Crystal & Symmetry & System & Method & Result \\
\hline
Sr2F5 & Ibam & - & r2SCAN & shear modulus 39 GPa; Young's modulus 99 GPa \\
AgCdInS$_{3}$ (112) surface & Cm & - & r²SCAN+rVV10 & surface energy 0.6 J/m2 \\
HfPd$_{5}$ & Cmmm & - & r²SCAN+rVV10 & formation energy -0.6 eV/atom \\
pyrochlore La2Hf2O7 & Fd-3m & - & G₀W₀@r²SCAN (with r²SCAN's spin-orbit coupling added) & calculated least direct gap by G0W0 with spin-orbit coupling 6.40 eV; calculated excess of the least direct gap over the band gap by G0W0 with spin-orbit coupling 0.00 eV \\
TiSi2O6 & C2/c & - & HSE06 & calculated band gap 5.2 eV \\
Re$_{3}$Ni & P6$_{3}$/mmc & - & r²SCAN+rVV10 & formation energy -0.1 eV/atom \\
ZnBe3Te4 & I-42m & elements: metals & r2SCAN & energy of the cheapest swap of two unlike atoms 0.01 eV \\
Na$_{3}$OsO$_{4}$(OH)$_{2}$ & P2$_{1}$/m & - & r2SCAN & largest atomic moment 0.36 μB; magnetisation 0.00 T; lead of parallel spins over the best other order -3 meV per magnetic atom \\